Simulation summary

[PBEsol] Si: the Si(001) surface with 1 Cl and 2 Ge added, structure 26aa5b: relative energy (starting structure = 0) = -1.03 eV
[PBEsol] HfO2: monoclinic HfO2 with 1 O and 2 Ta added, and 2 Hf removed, in charge state +1, structure 980aeb: relative energy (starting structure = 0) = -2.05 eV